With ωB97M-V/SMD//B3LYP-D4 with no outer waters, we obtain for aqueous [Ti(C2O4)2(H2O)3] (pentagonal bipyramidal, singlet, ligand bound by 4 carboxyl O; ligand, in any protonation state: oxalate) an intrinsic atomic orbital partial charge on titanium of 1.58 e, a mean intrinsic atomic orbital charge per oxalate ligand of -1.14 e, a ⟨q_IAO⟩ of the H₂O ligands of 0.23 e and a max q_IAO(H) of 0.455 e. Calculations on [Ti(NH3)(OH)(H2O)4]²⁺(aq) (geometry: octahedral, multiplicity: 2) with ωB97M-V/SMD//B3LYP-D4 with no outer waters yield an intrinsic atomic orbital partial charge on titanium of 1.40 e, an intrinsic atomic orbital charge on the ammonia ligand of 0.23 e, a ⟨q_IAO⟩ of the H₂O ligands of 0.18 e, a sum of IAO atomic charges over the OH ligand of -0.37 e, a max q_IAO(H) of 0.445 e and a spin population on Ti of 1.01.